{"formula": "Ir(111), with a quarter layer of O in fcc hollows (2×2)", "case": "surface Ir atom (bonded to 9 Ir, and to S of the adsorbate; 1.1 Å below the adsorbate-free surface's top heavy atom) beside reacted SF4 (split into F2OS (with O from the slab, on Ir) and 2 × F (on Ir)), coverage 0.98 per nm²", "xc": "r2SCAN ΔSCF on r2SCAN+rVV10 geometries", "remark": "its lab check passed, but had no case like this; other products may be lower", "BE(Ir 4f7/2) relative to the Fermi edge with single-line experimental calibration [eV]": 60.84, "Ir 4f7/2 BE shift from the substrate signal [eV]": 0.03, "initial-state contribution to the Ir 4f7/2 core-level shift relative to the substrate peak [eV]": -0.20, "final-state contribution to the Ir 4f7/2 core-level shift relative to the substrate peak [eV]": 0.23}